Computed values

When trigonal C4Mo2TaW(11-20) (P3m1) (t_film = 5.8 Å) is calculated with r2SCAN+SOC (remark: doubtful: it includes the strain energy of another functional's geometry), the surface formation energy is 3.45 J/m^2. We ran optB88-vdW on orthorhombic MoSiZr(001) (Pnma) (t_film = 4.1 Å) (remark: doubtful: it includes the strain energy of another functional's geometry) and found that its surface formation energy is 2.50 J/m^2. We ran DFT (PBEsol) on the (100) surface of Ba2CdAsBi (Cmc21) (4.7 Å film) and found that its surface formation energy is 0.58 J/m^2. When B8 barium oxide(10-10) (t_film = 16.2 Å) is calculated with BLYP (remark: doubtful: it includes the strain energy of another functional's geometry), the surface formation energy is 0.67 J/m^2. We ran optB86b-vdW on the (100) surface of GeO2 (Pnma) (9.7 Å film) (remark: doubtful: it includes the strain energy of another functional's geometry) and found that its surface formation energy is 1.35 J/m^2. We ran r2SCAN meta-GGA on orthorhombic NbNiRh(010) (Amm2) (t_film = 5.4 Å) (remark: doubtful: the cell's symmetry or starting geometry may have kept it from a lower structure) and found that its surface formation energy is 2.73 J/m^2. When the (100) surface of GdNiO3 (Pnma) (5.5 Å film) is calculated with r2SCAN meta-GGA, the surface formation energy is 1.37 J/m^2. When monoclinic BiNiSn6(110) (C2/m) (t_film = 17.1 Å) is calculated with r2SCAN+rVV10, the surface formation energy is 0.67 J/m^2. We ran r2SCAN meta-GGA on tetragonal CdGeK2Se4(100) (I-4) (t_film = 11.3 Å) and found that its surface formation energy is 0.26 J/m^2. We ran HSE06 hybrid DFT on the (110) surface of TiW4 (I4/m) (10.0 Å film) (remark: doubtful: it includes the strain energy of another functional's geometry) and found that its surface formation energy is 4.15 J/m^2. We ran SevenNet-l3i5+D3(BJ) (machine-learned potential) on the (001) surface of Y2LuScO6 (P21/c) (8.6 Å film) and found that its surface formation energy is 1.50 J/m^2. When monoclinic GeO4Ti(001) (P2_1/c) (t_film = 7.4 Å) is calculated with DFT (PBEsol), the surface formation energy is 1.31 J/m^2.